Computed values

LDA gives the Pd-Ni-Au-In compound PdNi₂Au₂In in P3m1 a formation energy of -0.05 eV per atom.

rVV10 predicts that the Fe-Pd compound Fe₇Pd in Pmmm has a formation energy of 0.07 eV per atom.